DFT results

RPBE//rev-vdW-DF2 predicts that the reaction Si2H6* → 2 SiH3* on Ni-terminated δ-Ni2Si(100) (axes b < a < c) precovered with 2.9 PF3 per nm² (1.05 nm² cell) (remark: the layer rearranges into a higher form than its reference, and a lower one may exist; it may split as it lands; the barrier may be too high, as the path starts above the reactants' lowest state; the saddle has no imaginary mode on a rigid slab; the barrier may be too low, as DFT didn't follow the whole path; an earlier saddle may be higher) has an activation energy from the adsorbed reactant of 1.00 eV.